Calculated properties

Ho6Ir2Au [P-6] by DFT (r2SCAN) -> DOS(E_F) 0.878 per eV per atom
LuPtGa2 [Cmcm], non-spin-polarized by DFT-PBE -> volume per atom 18.1 Å3/atom
Si3As2P [P2/m] by hybrid DFT (HSE06) -> computed bandgap 2.01 eV
RbAgSm2S4 [Cmcm] by DFT-PBE -> volume per atom 26.1 Å3/atom
La2FeO2S2 [Ibam], u: 6.5, double counting: following, kelvin: 600 by PBEsol+DMFT at 600 K with U = 6.5 eV -> smaller of the magnetic-ion shares of the valence and conduction band edge states in DMFT, taken as 0 when no gap exists or a wide band sets it 64 %
Tl2NiPdF6 [P4/mmm] by r2SCAN linear response -> magnon bandwidth from linear-response theory 319 meV, Weiss temperature from linear-response exchange parameters -607 K, magnon velocity from linear response 66.0 km/s, Néel temperature in the mean-field approximation (linear response) 823 K
CoBO3 [R-3c] by DFT-PBE -> volume per atom 8.0 Å3/atom
(C2H8N)2(Br2)Br2 [P-1] by r2SCAN+D4 -> volume per atom 11.9 Å3/atom
CuGaSnSe4 [I-4] by DD-r2SCANH with spin-orbit coupling -> DD-r²SCANH E_g(min. direct) − E_g(fundamental) 0.00 eV
KNaMo2O6 [Fm-3m] by DFT-PBE -> volume per atom 12.1 Å3/atom
BiNp2O2 [I4/mmm] by DFT-PBE -> magnetic moment per atom 0.00 μ_B/atom
Li2TcO3 [C2/c], double counting: following, kelvin: 600 by PBEsol+DMFT at 600 K -> smaller of the magnetic-ion shares of the valence and conduction band edge states in DMFT, taken as 0 when no gap exists or a wide band sets it 69 %